DFT results

With HSE, we obtain for Na4InBr5 (I4/m) a volume per atom of 29.4 Å³/atom.